{"compound": "Cu interstitial near the amorphous SiO₂/amorphous InGaZnO₄ interface", "system": "0.2 Å into the amorphous InGaZnO4 from interface 2, bonded to 4 O at charge +3, bonded to 2 O at charge +1", "method": "TASK", "remark": "one site in one model; not converged with the cell's size", "transition level above valence band of amorphous InGaZnO4 (+2/+1) [eV]": 1.31}
{"compound": "near-interface Al_Ga plus F in an a-Al₂O₃/a-InGaZnO₄ stack", "system": "0.4 Å into the amorphous InGaZnO4 from interface 1", "method": "TASK", "remark": "one site in one model; a metastable level in HSE06; includes a wider rearrangement of the stack; involves a charge at which the stack's own anions bond to each other; the same calculation in HSE06 missed its lab check", "transition level above valence band of amorphous InGaZnO4 (+2/+1) [eV]": 1.07}